Computed values

Crystal, Space group, System, Method, Remark, Result
AlTlBi2, I-42d, -, MS-B86bl, -, ΔH_f 0.1 eV atom⁻¹
monoclinic Ca6Se3O2, C2/m, -, r2SCAN meta-GGA, -, theoretical minimum direct band gap 0.592 eV
tetragonal Al5Ti3, P4/mmm, same cell size and shape as Ti3Pd5, DFT (PBEsol), -, density of electronic states g(E) within roughly 0.2 eV on either side of the Fermi level 1.297 states/eV per atom
hexagonal Zn3La, P63/mmc, -, r2SCAN meta-GGA, -, density of electronic states g(E) within roughly 0.2 eV on either side of the Fermi level 0.696 states/eV per atom
Ba3Sb2, P-3m1, -, rev-vdW-DF2, -, volume 45 Å^3/atom
Y2LiSb4, P-4m2, -, optPBE-vdW, -, volume 26 Å^3/atom
tetragonal InAu2Zr3, P4/mmm, -, PET-OMat-S (machine-learned potential), -, volume 21 Å^3/atom
L10 NiFe, P4/mmm, "+3% uniaxial strain along [100], other dimensions held", r2SCAN meta-GGA, without LO-TO splitting, highest Γ-point phonon frequency 290 cm-1
orthorhombic VW3CN, Imm2, -, r2SCAN meta-GGA, -, largest C–ligand distance in the first coordination shell 2.130 Å
tetragonal AlScN2, P4/nmm, P = 4.5 GPa, HSE06 hybrid DFT, -, theoretical minimum direct band gap 1.244 eV
monoclinic Zr2HfS2Se2Te2, Cm, -, r2SCAN+D3(BJ), -, a-axis length 14.92 Å; lattice parameter b 3.778 Å; c 8.976 Å; calculated density 5.743 g/cm3; mean nearest-neighbour distance 2.654 Å; conventional unit-cell parameter β 106.6 deg
monoclinic NaK3Rb2F6, C2, -, r2SCAN meta-GGA, -, calculated density 2.979 g/cm3; mean nearest-neighbour distance 2.447 Å; a-axis length 6.188 Å; lattice parameter b 12.96 Å; c 6.186 Å; conventional unit-cell parameter β 107.1 deg